| compound | space group | system | expt. | functional | remark | result |
|---|---|---|---|---|---|---|
| BiRuFe2O6 | R3 | - | - | PW91 | - | N(E) within ~0.2 eV of E$_F$ 0.536 states/eV per atom; DOS spin polarization near E$_F$ -89.34 %; maximum local spin moment 3.576 μ_B |
| CoNi$_3$Al$_4$ | P4/mmm | - | - | rSCAN | - | N(E) within ~0.2 eV of E$_F$ 0.432 states/eV per atom |
| Sr2RuNbO6 | C2/m | +1.6% biaxial strain in the (001) plane | - | GGA-PBEsol | - | N(E) within ~0.2 eV of E$_F$ 0.335 states/eV per atom; DOS spin polarization near E$_F$ -72.67 %; maximum local spin moment 0.749 μ_B; elastic strain energy 4.656 meV atom⁻¹; average in-plane stress (tensile positive) 3.978 GPa |
| Li$_2$AuSn | F$\bar{4}$3m | at a pressure of 5 GPa | - | r²SCAN+SOC | - | N(E) within ~0.2 eV of E$_F$ 0.230 states/eV per atom; average electron speed at the Fermi level 10.68 10⁵ m/s |
| Mn$_3$GaN | Pm$\bar{3}$m | - | ordered moment 2.34 μB (cubic, for Mn, 4.2 K) | GGA-PBEsol | - | N(E) within ~0.2 eV of E$_F$ 0.675 states/eV per atom; DOS spin polarization near E$_F$ -30.51 %; maximum local spin moment 0.881 μ_B |
| FeCoB$_2$ | Pmn2$_1$ | - | - | r²SCAN | - | N(E) within ~0.2 eV of E$_F$ 0.446 states/eV per atom; DOS spin polarization near E$_F$ -50.37 %; maximum local spin moment 1.865 μ_B |
| BaSrPd$_4$P$_4$ | C2/m | - | - | GGA-PBE | - | N(E) within ~0.2 eV of E$_F$ 0.406 states/eV per atom |
| Sr$_2$TiRuO$_6$ | P4/mmm | at a pressure of 10 GPa | - | GGA-PBE | doubtful | N(E) within ~0.2 eV of E$_F$ 0.328 states/eV per atom; DOS spin polarization near E$_F$ 20.64 % |
| Ti2HgN2 | P4mm | at 15 GPa | - | rSCAN | - | N(E) within ~0.2 eV of E$_F$ 0.370 states/eV per atom |
| ScRu | Pm$\bar{3}$m | lattice fixed to that of ScPt | unstrained ScRu (B2, Pm-3m): Young's modulus 155 GPa | GGA-PBE | - | N(E) within ~0.2 eV of E$_F$ 1.083 states/eV per atom; average electron speed at the Fermi level 4.542 10⁵ m/s; Voigt–Reuss–Hill shear modulus 40.18 GPa; Hill Young's modulus E$_H$ 106.2 GPa; elastic tensor component C$_{11}$ 178.9 GPa; elastic tensor component C$_{12}$ 58.60 GPa |
| HfO6RuSr2 | I4/m | +1% biaxial strain in the (001) plane | - | GGA-PBEsol | - | N(E) within ~0.2 eV of E$_F$ 0.271 states/eV per atom; DOS spin polarization near E$_F$ -92.51 %; maximum local spin moment 1.386 μ_B; elastic strain energy 2.511 meV atom⁻¹; average in-plane stress (tensile positive) 3.361 GPa |
| SrAl$_2$Si$_2$ | P$\bar{3}$m1 | - | - | rSCAN | - | N(E) within ~0.2 eV of E$_F$ 0.090 states/eV per atom |
| alpha-WP$_2$ | - | at a pressure of 6 GPa | - | r²SCAN | - | N(E) within ~0.2 eV of E$_F$ 0.244 states/eV per atom |
| Co$_3$NiSiSn | P3m1 | - | - | GGA-PBE | - | N(E) within ~0.2 eV of E$_F$ 0.995 states/eV per atom; DOS spin polarization near E$_F$ -33.60 %; maximum local spin moment 0.685 μ_B |
| TaPtGe | P4/nmm | at a pressure of 2 GPa | - | GGA-PBEsol | - | N(E) within ~0.2 eV of E$_F$ 0.668 states/eV per atom |
| Pb2V2Te5 | P-3m1 | - | - | GGA-PBE | - | N(E) within ~0.2 eV of E$_F$ 0.753 states/eV per atom; DOS spin polarization near E$_F$ 91.47 %; maximum local spin moment 2.153 μ_B |
| Cr$_3$PtN | Pm$\bar{3}$m | +1.2% isotropic strain within the (111) plane | - | GGA-PBE | - | N(E) within ~0.2 eV of E$_F$ 1.315 states/eV per atom; DOS spin polarization near E$_F$ 5.30 %; maximum local spin moment 0.494 μ_B; elastic strain energy 4.398 meV atom⁻¹; average in-plane stress (tensile positive) 5.514 GPa |
| Zr$_3$CN$_2$ | P$\bar{3}$m1 | +2% isotropic strain within the (0001) plane | - | LAK | - | N(E) within ~0.2 eV of E$_F$ 0.286 states/eV per atom |
| Sr2PbNbO6 | Fm-3m | - | - | r²SCAN | - | N(E) within ~0.2 eV of E$_F$ 0.178 states/eV per atom |
| CoBi$_2$GeO$_6$ | R3 | -2.25% biaxial strain parallel to (0001), zero out-of-plane strain | - | LDA | - | N(E) within ~0.2 eV of E$_F$ 0.626 states/eV per atom; DOS spin polarization near E$_F$ -94.74 %; maximum local spin moment 2.464 μ_B; elastic strain energy 16.62 meV atom⁻¹; average in-plane stress (tensile positive) -10.25 GPa |
| Ag$_2$Ga$_2$SSe$_3$ | P3m1 | lattice fixed to that of In$_2$Ga$_2$SSe$_3$ | - | PBEsol+D3(BJ) | - | N(E) within ~0.2 eV of E$_F$ 0.402 states/eV per atom |
| FeNiCdZn | Pmm2 | - | - | revPBE | - | N(E) within ~0.2 eV of E$_F$ 0.613 states/eV per atom; average electron speed at the Fermi level 3.466 10⁵ m/s; DOS spin polarization near E$_F$ -49.54 %; maximum local spin moment 2.729 μ_B |
| LaSe | Fm$\bar{3}$m | lattice fixed to that of LaTe | - | PW91+SOC | - | N(E) within ~0.2 eV of E$_F$ 0.888 states/eV per atom; average electron speed at the Fermi level 4.769 10⁵ m/s |
| RuNiGeSi | P2$_1$/m | +1.5% isotropic strain within the (010) plane | - | GGA-PBEsol | - | N(E) within ~0.2 eV of E$_F$ 0.389 states/eV per atom; elastic strain energy 6.584 meV atom⁻¹; average in-plane stress (tensile positive) 4.918 GPa |